DFT results

Formula; System; Method; Remark; log10(k_f/s⁻¹) at 200 °C; log10(k_f/s⁻¹) at 300 °C; log10(k_f/s⁻¹) at 400 °C
the reaction Rh(MeCp)(chd)* → Rh(cyclo[CH2CHCHCHCHCH])(MeCp)* + H* on Rh(211) precovered with 1.7 (MeCp) per nm²; 1.78 nm² cell, chd: 1,3-cyclohexadiene; harmonic transition-state theory on RPBE//rev-vdW-DF2; "an adsorbed state may be short-lived; the layer has a lower arrangement that the search missed; the barrier may be too high, as the path starts above the reactants' lowest state; the saddle has no imaginary mode on a rigid slab; DFT didn't follow the whole path; may be too fast, as any rise to the separated fragments isn't counted; the reactant is unbound in this method, so this means little"; -8.5; -5.0; -2.5